First-principles data

## 2H-moly disulfide (space group P6$_3$/mmc, hexagonal), H at an interstitial site, 2H phase, at the experimental lattice parameters, q = -1
DFT-r2SCAN results
remark: such values missed their lab check, which had only other elements
initial-state S 2p binding-energy shift from the perfect crystal (mean over 2 atoms 4.5 Å from the defect's centre): -0.43 eV
initial-state S 2p binding-energy shift from the perfect crystal (mean over 2 atoms 5.4 Å from the defect's centre): -0.37 eV